DFT results

We ran RPBE on H2O(ads) on clean Nb(110) (coverage 0.81 × 10¹⁴ cm⁻², molecular state) (remark: at best metastable, as a reacted form is lower in r2SCAN+rVV10) and found that its shortest O_ads–Nb_surf bond distance is 2.56 Å.